Computed values

[DFT (r2SCAN)] m-O2Zr, substitutional Sb impurity at the Zr site (Sb_Zr), defect charge of -1 (remark: such values missed their lab check): O 1s initial-state CLS (binding-energy scale, perfect-crystal reference) of one atom at a distance of 2.6 Å from the defect centre = -0.52 eV, O 1s initial-state CLS (binding-energy scale, perfect-crystal reference) of one atom at a distance of 3.6 Å from the defect centre = -0.11 eV, O 1s initial-state CLS (binding-energy scale, perfect-crystal reference) of one atom at a distance of 3.7 Å from the defect centre = -0.12 eV, O 1s initial-state CLS (binding-energy scale, perfect-crystal reference) of one atom at a distance of 4.5 Å from the defect centre = -0.32 eV
[DFT (r2SCAN)] HfZrO4 (Pc), C on O's site next to N on O's site, polar orthorhombic phase, Hf and Zr in alternate (001) planes, charge +3, on the O site with 2 Hf at 2.04 to 2.13 Å and 1 Zr at 2.17 Å and the O site with 2 Hf at 2.13 to 2.25 Å and 2 Zr at 2.13 to 2.26 Å (remark: such values missed their lab check): O 1s initial-state CLS (binding-energy scale, perfect-crystal reference) of one atom at a distance of 1.8 Å from the defect centre = 2.88 eV, O 1s binding energy shift from the defect-free crystal in the initial-state approximation, for one atom 2.7 Å from the defect centre (lower value of 2 site types at this distance) = 0.33 eV, initial-state chemical shift of the oxygen 1s binding energy, referenced to the perfect lattice, for the atom with the higher value of 2 distinct kinds lying 2.7 Å from the centre of the defect = 0.41 eV, O 1s initial-state CLS (binding-energy scale, perfect-crystal reference) of one atom at a distance of 3.0 Å from the defect centre = 0.50 eV, O 1s initial-state CLS (binding-energy scale, perfect-crystal reference) of one atom at a distance of 3.1 Å from the defect centre = 0.70 eV, O 1s binding energy shift from the defect-free crystal in the initial-state approximation, for one atom 3.3 Å from the defect centre (lower value of 2 site types at this distance) = 0.62 eV
[DFT (r2SCAN)] quartz (O2Si) (P3221), Zr–vacancy defect pair (Zr_Si–V_O), defect charge of +2 (remark: such values missed their lab check; an unsure alignment): O 1s initial-state CLS (binding-energy scale, perfect-crystal reference) of one atom at a distance of 4.7 Å from the defect centre = 3.83 eV, O 1s initial-state CLS (binding-energy scale, perfect-crystal reference) of one atom at a distance of 4.9 Å from the defect centre = 2.15 eV, O 1s initial-state CLS (binding-energy scale, perfect-crystal reference) of one atom at a distance of 5.0 Å from the defect centre = 2.32 eV, Si 2p binding energy shift from the defect-free crystal in the initial-state approximation, for one atom 5.8 Å from the defect centre (lower value of 2 site types at this distance) = 2.10 eV, initial-state chemical shift of the silicon 2p binding energy, referenced to the perfect lattice, for the atom with the higher value of 2 distinct kinds lying 5.8 Å from the centre of the defect = 2.20 eV, O 1s initial-state CLS (binding-energy scale, perfect-crystal reference) of one atom at a distance of 7.2 Å from the defect centre = 1.87 eV
[DFT (r2SCAN)] GaInO4Zn (P2/m), Hf–O defect pair (Hf_In–O_i), row-ordered Ga/Zn, charge state -1, at the O site (1 Zn at 1.98 Å, 3 In at 2.15–2.17 Å) and the In site (6 O at 2.15–2.21 Å) (remark: such values missed their lab check): O 1s initial-state CLS (binding-energy scale, perfect-crystal reference) of one atom at a distance of 3.6 Å from the defect centre = -0.50 eV, O 1s ΔBE (initial state, defective minus perfect crystal, 2-atom average at 3.7 Å from the defect center) = -0.66 eV
[DFT (r2SCAN)] monoclinic HfO2 (P21/c), S on O's site next to interstitial F, charge +1, on the O site with 3 Hf at 2.04 to 2.14 Å (remark: such values missed their lab check): O 1s initial-state CLS (binding-energy scale, perfect-crystal reference) of one atom at a distance of 3.4 Å from the defect centre = 0.09 eV, O 1s initial-state CLS (binding-energy scale, perfect-crystal reference) of one atom at a distance of 3.6 Å from the defect centre = 0.09 eV, O 1s initial-state CLS (binding-energy scale, perfect-crystal reference) of one atom at a distance of 3.8 Å from the defect centre = 0.11 eV
[DFT (r2SCAN)] rutile SnO2 (P42/mnm), N on O's site next to a vacancy of O, charge +1 (remark: such values missed their lab check): O 1s ΔBE (initial state, defective minus perfect crystal, 4-atom average at 2.6 Å from the defect center) = 0.32 eV, O 1s ΔBE (initial state, defective minus perfect crystal, 4-atom average at 3.8 Å from the defect center) = 0.72 eV, O 1s ΔBE (initial state, defective minus perfect crystal, 3-atom average at 4.0 Å from the defect center) = 0.23 eV, O 1s initial-state CLS (binding-energy scale, perfect-crystal reference) of one atom at a distance of 5.5 Å from the defect centre = 0.60 eV
[DFT (r2SCAN)] α-Al2O3, Cl–H defect pair (Cl_O–H_i), defect charge of +2 (remark: such values missed their lab check): initial-state chemical shift of the oxygen 1s binding energy, referenced to the perfect lattice, for the atom with the higher value of 2 distinct kinds lying 3.3 Å from the centre of the defect = 1.41 eV, O 1s initial-state CLS (binding-energy scale, perfect-crystal reference) of one atom at a distance of 3.4 Å from the defect centre = 1.35 eV
[DFT (r2SCAN)] hexagonal La2O3, N–vacancy defect pair (N_O–V_O), charge state +1, O site with 4 La neighbours at 2.37–2.45 Å and O site with 6 La neighbours at 2.73 Å (remark: such values missed their lab check): O 1s ΔBE (initial state, defective minus perfect crystal, 2-atom average at 3.0 Å from the defect center) = 0.19 eV, O 1s ΔBE (initial state, defective minus perfect crystal, 2-atom average at 3.2 Å from the defect center) = 0.15 eV, O 1s ΔBE (initial state, defective minus perfect crystal, 2-atom average at 3.3 Å from the defect center) = 0.06 eV, O 1s initial-state CLS (binding-energy scale, perfect-crystal reference) of one atom at a distance of 4.0 Å from the defect centre = 0.20 eV, O 1s ΔBE (initial state, defective minus perfect crystal, 2-atom average at 4.3 Å from the defect center) = 0.21 eV, O 1s initial-state CLS (binding-energy scale, perfect-crystal reference) of one atom at a distance of 5.6 Å from the defect centre = 0.24 eV
[DFT (r2SCAN)] cubic In2O3, Si–vacancy defect pair (Si_In–V_In), charge state -2, on the In site with 6 O neighbors at 2.18 Å and the In site with 6 O neighbors at 2.13–2.23 Å (remark: such values missed their lab check): O 1s binding energy shift from the defect-free crystal in the initial-state approximation, for one atom 1.5 Å from the defect centre (lower value of 2 site types at this distance) = -0.91 eV, initial-state chemical shift of the oxygen 1s binding energy, referenced to the perfect lattice, for the atom with the higher value of 2 distinct kinds lying 1.5 Å from the centre of the defect = -0.64 eV, O 1s initial-state CLS (binding-energy scale, perfect-crystal reference) of one atom at a distance of 2.7 Å from the defect centre = -0.25 eV, O 1s initial-state CLS (binding-energy scale, perfect-crystal reference) of one atom at a distance of 2.8 Å from the defect centre = -1.29 eV, O 1s initial-state CLS (binding-energy scale, perfect-crystal reference) of one atom at a distance of 3.0 Å from the defect centre = -1.47 eV, O 1s initial-state CLS (binding-energy scale, perfect-crystal reference) of one atom at a distance of 3.2 Å from the defect centre = -1.32 eV
[DFT (r2SCAN)] beta-Ga2O3, vacancy–H defect pair (V_Ga–H_i), q = -2, sites: Ga (4 O at 1.84–1.87 Å), Ga (4 O at 1.84–1.87 Å) and Ga (4 O at 1.84–1.87 Å) (remark: such values missed their lab check): O 1s ΔBE (initial state, defective minus perfect crystal, 2-atom average at 1.5 Å from the defect center) = -0.47 eV, O 1s initial-state CLS (binding-energy scale, perfect-crystal reference) of one atom at a distance of 1.7 Å from the defect centre = -1.22 eV, O 1s initial-state CLS (binding-energy scale, perfect-crystal reference) of one atom at a distance of 2.5 Å from the defect centre = -1.14 eV, O 1s binding energy shift from the defect-free crystal in the initial-state approximation, for one atom 2.6 Å from the defect centre (lower value of 2 site types at this distance) = -1.16 eV, oxygen 1s initial-state chemical shift in binding energy, referenced to the perfect lattice and averaged over the 2 atoms in the higher-valued of 2 distinct sets lying 2.6 Å from the centre of the defect = -0.84 eV, O 1s initial-state CLS (binding-energy scale, perfect-crystal reference) of one atom at a distance of 3.2 Å from the defect centre = -1.30 eV
[DFT (r2SCAN)] wurtzite OZn (P63mc), Zn vacancy (V_Zn), defect charge of -2 (remark: such values missed their lab check): O 1s ΔBE (initial state, defective minus perfect crystal, 3-atom average at 2.2 Å from the defect center) = -1.90 eV, O 1s initial-state CLS (binding-energy scale, perfect-crystal reference) of one atom at a distance of 2.3 Å from the defect centre = -1.84 eV
[DFT (r2SCAN)] cubic O3Y2, substitutional Sn impurity at the Y site (Sn_Y), -1 charge state, on the 6-fold coordinated Y site (Y–O = 2.28 Å) (remark: such values missed their lab check): O 1s ΔBE (initial state, defective minus perfect crystal, 3-atom average at 2.4 Å from the defect center) = -0.17 eV, O 1s ΔBE (initial state, defective minus perfect crystal, 3-atom average at 2.5 Å from the defect center) = -0.55 eV, O 1s ΔBE (initial state, defective minus perfect crystal, 2-atom average at 4.4 Å from the defect center) = -0.32 eV
[DFT (r2SCAN)] cubic O3Sc2, substitutional Mg impurity at the Sc site (Mg_Sc), -1 charge state, on the 6-fold coordinated Sc site (Sc–O = 2.12 Å) (remark: such values missed their lab check): O 1s ΔBE (initial state, defective minus perfect crystal, 6-atom average at 2.1 Å from the defect center) = -0.56 eV
[DFT (r2SCAN)] α-quartz GeO2, substitutional Mg impurity at the Ge site (Mg_Ge), defect charge of -2 (remark: such values missed their lab check): O 1s ΔBE (initial state, defective minus perfect crystal, 2-atom average at 3.7 Å from the defect center) = -1.29 eV, O 1s initial-state CLS (binding-energy scale, perfect-crystal reference) of one atom at a distance of 4.1 Å from the defect centre = -0.94 eV
[DFT (r2SCAN)] zircon-type HfO4Si, vacancy–vacancy defect pair (V_Hf–V_O), defect charge of -2 (remark: such values missed their lab check): initial-state chemical shift of the oxygen 1s binding energy, referenced to the perfect lattice, for the atom with the higher value of 2 distinct kinds lying 3.2 Å from the centre of the defect = -0.37 eV, O 1s initial-state CLS (binding-energy scale, perfect-crystal reference) of one atom at a distance of 3.3 Å from the defect centre = -0.36 eV, Si 2p initial-state CLS (binding-energy scale, perfect-crystal reference) of one atom at a distance of 3.3 Å from the defect centre = -0.99 eV, O 1s binding energy shift from the defect-free crystal in the initial-state approximation, for one atom 3.4 Å from the defect centre (lower value of 2 site types at this distance) = -1.70 eV, oxygen 1s initial-state chemical shift in binding energy, referenced to the perfect lattice and averaged over the 2 atoms in the higher-valued of 2 distinct sets lying 3.4 Å from the centre of the defect = -0.49 eV, Si 2p initial-state CLS (binding-energy scale, perfect-crystal reference) of one atom at a distance of 3.4 Å from the defect centre = 0.08 eV